Calculated properties

r2SCAN gives orthorhombic Sr-La-Mg-Pt compound SrLaMg₄Pt₂ in Amm2 a mean Bader basin volume (Sr) of 20.7 Å³, a mean Bader basin volume (La) of 27.2 Å³, a mean Bader basin volume (Mg) of 13.0 Å³ and a mean Bader basin volume (Pt) of 45.9 Å³.
r2SCAN+rVV10 predicts that Y6CN2 in C2/m has a mean Bader basin volume (Y) of 23.2 Å³, a mean Bader basin volume (C) of 20.5 Å³ and a mean Bader basin volume (N) of 16.8 Å³.
r2SCAN+rVV10 shifted to the HSE06 gap gives K2CuBr2Cl2 in Cmmm a refractive index at long wavelengths of 1.76, an electronic permittivity of 3.08, a refractive index at 589 nm of 1.89, a birefringence at long wavelengths of 0.269, a birefringence at 589 nm of 0.435 and an onset of direct absorption at 1 per μm of 2.56 eV.
r2SCAN gives orthorhombic vanadium rhodium germanide (V₅Rh₆Ge) in Immm an electrons per atom (filled shells, V 3d) of 3.8, a band centre from the Fermi level (filled shells, V 3d) of -2.20 eV, an electrons per atom (filled shells, Rh 4d) of 8.3, a band centre from the Fermi level (filled shells, Rh 4d) of -3.40 eV, an electrons per atom (filled shells, Ge 4s) of 1.4 and a band centre from the Fermi level (filled shells, Ge 4s) of -9.99 eV.